With r2SCAN meta-GGA, we obtain for an O atom (of a hydroxyl; neighbours Zn at 1.96 Å (which has 4 O), In at 2.22 Å (5 O); H at 0.963 Å; 0.96 Å from the defect) at interstitial H (charge -1; as a hydroxyl; nearest metals Zn at 2.4 Å, In at 2.7 Å, Ga at 3.0 Å, Zn at 3.4 Å and Zn at 4.0 Å) in a-InGaZnO$_4$ at a low density of 4.75 g/cm³ (remark: not checked against measurements; a learned potential made the glass; metals trap two of the electrons, and in HSE06 such forms are almost never as stable as charge +1; includes a lasting rearrangement of the glass; without the cell's charged background, about 0.2 eV higher per unit of positive charge; with the core hole its sign may differ) an initial-state contribution to the O 1s binding energy shift from the average over O atoms in the defect-free film of 0.52 eV and an initial-state ΔBE(O 1s) vs. the same atom without the defect of 0.63 eV.